DFT results

Crystal & Space group & Theory & Density of states within about 0.2 eV of the Fermi level [states/eV per atom] \\
\hline
Hf2TiWC4 & C2/m & LAK & 0.287 \\